Crystal, Case, Functional, Remark, Molecular adsorption energy (negative if bound) [eV]
a-SiO2 (4.1 OH/nm²), "SiH2I2 adsorbed, 1.45 nm² supercell", rev-vdW-DF2//r2SCAN+rVV10, not checked against measurements; one patch of a glass that a learned potential made; the slab has a lower form, -0.68
clean Ru(0001), "pentakis(dimethylamido)tantalum adsorbed on a full inhibitor layer of aniline (bound by aniline → C6H6N* + ½ H2; 1.9 per nm²), less one molecule per cell,, 1.57 nm² supercell", rev-vdW-DF2//r2SCAN+rVV10, not checked against measurements, -1.07